DFT results

- VIrRh4 (Cmmm): MACE-MPA-0 (machine-learned potential) bulk modulus K 281 GPa
- MnFeSi (P-62m): r²SCAN bulk modulus K 163 GPa
- Ti3Ta3GeSi2 (P-62m): r²SCAN bulk modulus K 186 GPa
- Ca3Hg2AsP3 (Cm): PET-OMAD-S (machine-learned potential) bulk modulus K 54 GPa
- Na2Ba6PN (P-3m1): PET-OMat-S (machine-learned potential) bulk modulus K 9 GPa
- Be3ZnTeS3 (R3m): r²SCAN bulk modulus K 81 GPa
- Ta3WMo2 (P4/mmm): GGA-PBEsol bulk modulus K 251 GPa
- TaNb3S8 (Immm): PET-OMAD-S (machine-learned potential) (remark: doubtful: the cell is unstable against strain in DFT) bulk modulus K 113 GPa
- Sr2SbBr (I41/amd): HSE bulk modulus K 24 GPa
- Hf5ZrRu6 (Cmmm): PET-OMat-S (machine-learned potential) bulk modulus K 192 GPa
- RuRh2Pt (I-4m2): PET-OMAD-S (machine-learned potential) bulk modulus K 300 GPa
- La2PdNiCu (P21/m): PET-OMat-S (machine-learned potential) bulk modulus K 55 GPa
- Ga3Al2N2P3 (Cm): PET-OMAD-S (machine-learned potential) bulk modulus K 107 GPa
- YAgSe2 (P2/m): PET-OMat-S (machine-learned potential) bulk modulus K 48 GPa
- MgFeAlO4 (Imma): rigid-ion Morse (force field) (remark: not the ground state) bulk modulus K 205 GPa
- Ba6PdAg5 (Cmmm): MACE-MPA-0 (machine-learned potential) bulk modulus K 21 GPa
- Cd4SeS2Te (Cm): Stillinger-Weber (force field) bulk modulus K 54 GPa
- BaAu2SnSe4 (I222): PET-OMat-S (machine-learned potential) bulk modulus K 25 GPa
- Hf2Ni4ZnIn (P-3m1): MACE-MPA-0 (machine-learned potential) bulk modulus K 146 GPa
- Ag2MnCr2S6 (C2/m): GGA-PBEsol bulk modulus K 56 GPa
- Mg2Y3Ag (P4/mmm): PET-MAD-S 1.6 (machine-learned potential) bulk modulus K 47 GPa
- Pb7S3Se4 (C2/m): PET-OMAD-S (machine-learned potential) bulk modulus K 49 GPa
- YbNi2As2 (Fmmm): GGA-PBEsol (remark: doubtful: it relaxed to a cell whose proportions differ from the given one's by over 8%) bulk modulus K 114 GPa
- PbGeO4 (Pnc2): MACE-MPA-0 (machine-learned potential) bulk modulus K 107 GPa
- GaAl2N2P (P3m1): GGA-PBEsol bulk modulus K 128 GPa
- MnFeCo3Pd3 (C2/m): MACE-MPA-0 (machine-learned potential) bulk modulus K 162 GPa
- MoIr5Al4 (P4/mmm): PET-MAD-S 1.6 (machine-learned potential) bulk modulus K 220 GPa
- Ag4TeSeS4 (Cm): PET-OMat-S (machine-learned potential) bulk modulus K 61 GPa
- Fe3Al4 (C2/m): PET-OMat-S (machine-learned potential) bulk modulus K 127 GPa
- CoAgCu5 (R3m): MACE-MPA-0 (machine-learned potential) bulk modulus K 127 GPa
- ordered Mg0.5Hg0.5Te (C2/c): GGA-PBEsol bulk modulus K 19 GPa
- ordered In0.5Ga0.5Sb (P3m1): GGA-PBEsol bulk modulus K 46 GPa